Calculated properties

Task: estimate the r2SCAN+SOC result for tetragonal Li₂SrTiO₄ [I4̄2m].
Answer: volume 12.0 Å3/atom

Q: What does r2SCAN give for tetragonal TaNbCo₄Al₆ [I4/mmm] ((100) biaxial strain, ε = +1%)?
A: The volume is 13.2 Å3/atom.